Task: estimate the r²SCAN result for BaCuP (P-6m2).
Answer: optical permittivity ε_opt 11.3, ionic contribution to the dielectric constant 7.71, n 3.37, birefringence 0.517, reflectance R (hν < Eg) 0.294 and electronic polarizability αe 12.9 Å³ per formula unit

Task: estimate the r²SCAN result for Zn3Mo2O9 (P21/m).
Answer: optical permittivity ε_opt 3.49, ionic contribution to the dielectric constant 5.36, n 1.87, birefringence 0.052, reflectance R (hν < Eg) 0.092 and electronic polarizability αe 22.2 Å³ per formula unit

Task: estimate the r²SCAN result for O12Pr3Sb5 (I-43m).
Answer: optical permittivity ε_opt 4.51, ionic contribution to the dielectric constant 15.4, n 2.12, birefringence 0.000, reflectance R (hν < Eg) 0.129 and electronic polarizability αe 44.1 Å³ per formula unit

Task: estimate the r2SCAN and r2SCAN+rVV10 result for Li2C6H4O8S2·2H2O (P-1).
Answer: optical permittivity ε_opt 2.64, ionic contribution to the dielectric constant 1.81, n 1.63, birefringence 0.242, reflectance R (hν < Eg) 0.057 and electronic polarizability αe 22.7 Å³ per formula unit

Q: What does HSE06 give for Cu2O4Sc (C2/c)?
A: The optical permittivity ε_opt is 6.40, the n is 2.53, the birefringence is 0.528, the reflectance R (hν < Eg) is 0.188 and the electronic polarizability αe is 10.6 Å³ per formula unit.

Q: What does r2SCAN+rVV10 and PBEsol+U give for Ga4MnSe8Zn (C2)?
A: The optical permittivity ε_opt is 7.60, the ionic contribution to the dielectric constant is 2.88, the n is 2.76, the birefringence is 0.041, the reflectance R (hν < Eg) is 0.219 and the electronic polarizability αe is 55.5 Å³ per formula unit.

Task: estimate the r²SCAN result for NaPr(SeO4)2 (P-1).
Answer: optical permittivity ε_opt 2.93, ionic contribution to the dielectric constant 5.46, n 1.71, birefringence 0.063, reflectance R (hν < Eg) 0.069 and electronic polarizability αe 16.0 Å³ per formula unit

Q: What does r²SCAN give for F4MgSn (C2/c) (remark: has imaginary modes)?
A: The optical permittivity ε_opt is 2.87, the n is 1.70, the birefringence is 0.079, the reflectance R (hν < Eg) is 0.067, the electronic polarizability αe is 7.63 Å³ per formula unit and the largest ωLO among the polar modes is 558 cm-1.

Q: What does HSE06 give for B4Bi2CaO10 (P-1)?
A: The optical permittivity ε_opt is 3.52, the n is 1.88, the birefringence is 0.083, the reflectance R (hν < Eg) is 0.093 and the electronic polarizability αe is 22.0 Å³ per formula unit.

Q: What does r2SCAN and r2SCAN+rVV10 give for KB5O6(OH)4·2H2O (Aea2)?
A: The optical permittivity ε_opt is 2.15, the ionic contribution to the dielectric constant is 2.01, the n is 1.47, the birefringence is 0.062, the reflectance R (hν < Eg) is 0.036 and the electronic polarizability αe is 17.7 Å³ per formula unit.
Experimentally, it has a refractive index of 1.436 (santite, at 589 nm, single value given for orthorhombic crystal).

Q: What does r²SCAN give for GaO5SrTa (C2/c)?
A: The optical permittivity ε_opt is 3.87, the ionic contribution to the dielectric constant is 18.7, the n is 1.97, the birefringence is 0.059, the reflectance R (hν < Eg) is 0.106 and the electronic polarizability αe is 12.7 Å³ per formula unit.

Q: What does r²SCAN give for monoclinic CaGa2O4?
A: The optical permittivity ε_opt is 3.25, the ionic contribution to the dielectric constant is 7.30, the n is 1.80, the birefringence is 0.054, the reflectance R (hν < Eg) is 0.082 and the electronic polarizability αe is 9.47 Å³ per formula unit.
In experiments on CaGa2O4 (phase not stated), the refractive index is 1.751 (at 589 nm, least principal value).

Task: estimate the HSE06 result for C3H5LiO2 (P21/c).
Answer: optical permittivity ε_opt 2.23, n 1.49, birefringence 0.079, reflectance R (hν < Eg) 0.039 and electronic polarizability αe 6.76 Å³ per formula unit

Task: estimate the HSE06 result for Bi2CuO12Se4 (P21/c).
Answer: optical permittivity ε_opt 3.82, n 1.95, birefringence 0.094, reflectance R (hν < Eg) 0.104 and electronic polarizability αe 33.6 Å³ per formula unit

Task: estimate the r2SCAN and HSE06 result for Al3B4O12Sn (R32).
Answer: optical permittivity ε_opt 3.87, ionic contribution to the dielectric constant 10.8, n 1.97, birefringence 0.099, reflectance R (hν < Eg) 0.106 and electronic polarizability αe 20.9 Å³ per formula unit

Q: What does r2SCAN and r2SCAN+rVV10 give for kermesite (Sb2OS2) (P-1)?
A: The optical permittivity ε_opt is 7.81, the ionic contribution to the dielectric constant is 20.0, the n is 2.79, the birefringence is 0.458, the reflectance R (hν < Eg) is 0.224 and the electronic polarizability αe is 18.4 Å³ per formula unit.
As measured, it has a refractive index of 2.75 (kermesite, at 589 nm, anisotropic crystal).

Task: estimate the HSE06 result for K2P2S6 (Immm).
Answer: optical permittivity ε_opt 3.86, n 1.97, birefringence 0.224, reflectance R (hν < Eg) 0.106 and electronic polarizability αe 29.3 Å³ per formula unit

Q: What does r²SCAN give for Cu2O3 (Fdd2)?
A: The optical permittivity ε_opt is 14.8, the ionic contribution to the dielectric constant is 1.37, the n is 3.85, the birefringence is 0.705, the reflectance R (hν < Eg) is 0.345 and the electronic polarizability αe is 9.61 Å³ per formula unit.

Task: estimate the r²SCAN result for BaO5Ru (R-3c).
Answer: optical permittivity ε_opt 4.34, ionic contribution to the dielectric constant 6.02, n 2.08, birefringence 0.199, reflectance R (hν < Eg) 0.123 and electronic polarizability αe 14.6 Å³ per formula unit

Task: estimate the r2SCAN+U and HSE06 result for BaCaVF6 (P-31c).
Answer: optical permittivity ε_opt 2.07, ionic contribution to the dielectric constant 5.85, n 1.44, birefringence 0.017, reflectance R (hν < Eg) 0.032 and electronic polarizability αe 9.82 Å³ per formula unit

Task: estimate the r2SCAN+U and HSE06 result for F6NiRu (R-3).
Answer: optical permittivity ε_opt 2.85, ionic contribution to the dielectric constant 2.34, n 1.69, birefringence 0.036, reflectance R (hν < Eg) 0.066 and electronic polarizability αe 8.81 Å³ per formula unit

Task: estimate the HSE06 result for Bi6Cr2O15 (Ccc2).
Answer: optical permittivity ε_opt 4.54, n 2.13, birefringence 0.094, reflectance R (hν < Eg) 0.130 and electronic polarizability αe 47.5 Å³ per formula unit

Task: estimate the r2SCAN and r2SCAN+rVV10 result for As2BaSrZn (Cmc21).
Answer: optical permittivity ε_opt 9.48, ionic contribution to the dielectric constant 7.78, n 3.08, birefringence 0.036, reflectance R (hν < Eg) 0.260 and electronic polarizability αe 25.0 Å³ per formula unit

Task: estimate the r2SCAN and r2SCAN+rVV10 result for MgZnTe2 (R3m).
Answer: optical permittivity ε_opt 6.33, ionic contribution to the dielectric constant 2.55, n 2.51, birefringence 0.052, reflectance R (hν < Eg) 0.186 and electronic polarizability αe 18.8 Å³ per formula unit

Q: What does HSE06 give for Cl4Np (I41/amd)?
A: The optical permittivity ε_opt is 4.12, the n is 2.03, the birefringence is 0.174, the reflectance R (hν < Eg) is 0.115 and the electronic polarizability αe is 15.6 Å³ per formula unit.

Q: What does r²SCAN give for O3SrTi (P63/mmc) (remark: has imaginary modes)?
A: The optical permittivity ε_opt is 5.20, the n is 2.28, the birefringence is 0.058, the reflectance R (hν < Eg) is 0.152, the electronic polarizability αe is 8.59 Å³ per formula unit and the largest ωLO among the polar modes is 828 cm-1.
In the lab, O3SrTi (Pm-3m) shows an electronic permittivity of 6.2 (square of refractive index) and a refractive index of 2.49. In the lab, O3SrTi (phase not stated) shows a size of the birefringence of 0.0024 (single crystal, fully 18O-substituted, approximate low-temperature maximum, under 1.40 kV/cm along [110], rotating analyzer).

Q: What does HSE06 give for MgNi2O4 (I41/amd)?
A: The optical permittivity ε_opt is 5.33, the n is 2.31, the birefringence is 0.264, the reflectance R (hν < Eg) is 0.157 and the electronic polarizability αe is 9.84 Å³ per formula unit.

Q: What does HSE06 give for C16H12Cl2CoN8 (P-1)?
A: The optical permittivity ε_opt is 2.84, the n is 1.69, the birefringence is 0.117, the reflectance R (hν < Eg) is 0.065 and the electronic polarizability αe is 39.0 Å³ per formula unit.

Task: estimate the HSE06 result for F6NiSr (R-3m).
Answer: optical permittivity ε_opt 2.82, n 1.68, birefringence 0.091, reflectance R (hν < Eg) 0.064 and electronic polarizability αe 8.69 Å³ per formula unit

Task: estimate the HSE06 result for BaI2·2H2O (C2/c).
Answer: optical permittivity ε_opt 3.36, n 1.83, birefringence 0.030, reflectance R (hν < Eg) 0.086 and electronic polarizability αe 17.8 Å³ per formula unit

Q: What does HSE06 give for Suzuki-type CdCl8Na6?
A: The optical permittivity ε_opt is 2.48, the n is 1.57, the birefringence is 0.000, the reflectance R (hν < Eg) is 0.050 and the electronic polarizability αe is 27.8 Å³ per formula unit.

Task: estimate the r²SCAN result for Ba2Cu2ThS5 (C2/m).
Answer: optical permittivity ε_opt 6.28, ionic contribution to the dielectric constant 7.61, n 2.51, birefringence 0.195, reflectance R (hν < Eg) 0.184 and electronic polarizability αe 36.6 Å³ per formula unit